| formula | space group | case | method | result |
|---|---|---|---|---|
| CoGa3Mg2 | Cmcm | - | DFT (r2SCAN) | atomic volume 15.6 Å³/atom |
| Hf2IrN2 (112) | I4/mmm | - | DFT (PBEsol) | workfunction 3.52 eV |
| B3Fe5 (213) | I4/mcm | - | DFT (r2SCAN) | O adsorption energy (r2SCAN) -1.31 eV; N adsorption energy (r2SCAN) -1.24 eV; r2SCAN-calculated ΔΔE_ads(N − O) 0.072 eV |
| Al2BiSe4 | P4/nnc | - | HSEsol | ΔEf -0.85 eV per atom |
| OV (010) | Pmmn | on: cation | r2SCAN+U | adsorption energy of atomic oxygen on a metal or metalloid cation -0.76 eV |
| RhSi29N40 | Pm | - | DFT (r2SCAN) | mass density 3.34 g/cc; E_hull (compound itself excluded from the hull) 64 meV/atom; cohesive energy 5.92 eV per atom |
| BaO3Th | Pnma | - | hybrid DFT (HSE06) | calculated band gap 5.53 eV |
| As2GeK2 | Ibam | - | hybrid DFT (HSE06) | calculated Eg^dir 1.69 eV; calculated band gap with SOC 1.58 eV |